{"formula": "N2ScZr", "sg": "No. 123", "case": "tungsten on the scandium site, x_W = 25%", "xc": "r2SCAN", "electronic density of states near the Fermi level (within about 0.4 eV) [states/eV per atom]": 0.288}
{"formula": "Sr3SiO5 (strontium oxyorthosilicate)", "sg": "No. 130", "case": "indium on the strontium site (6-fold site), 1 of 12 replaced", "xc": "LDA", "calculated ε(lowest unoccupied) − ε(highest occupied) [eV]": 0.030}